## C_Si defect near the polar-face SiO$_2$/4H-SiC interface, 1.4 Å into the 4H-SiC from interface 2, the C face, (000-1), of 4H-SiC against SiO2, at a site bonded to 4 C
HSE06 results
remark: one site in one model; one charge is only metastable; includes a wider rearrangement of the stack; this method missed its lab check
ε(0/-2) − E$_{VBM}$, 4H-SiC: 3.48 eV
0/-2 transition level below the CBM of 4H-SiC: -0.34 eV
0/-2 trap level above the valence band edge of amorphous SiO$_2$: 5.84 eV
trap depth below the conduction band of amorphous SiO$_2$, 0/-2 transition: 1.63 eV
ε(-1/-2) − E$_{VBM}$, 4H-SiC: 3.32 eV
-1/-2 transition level below the CBM of 4H-SiC: -0.19 eV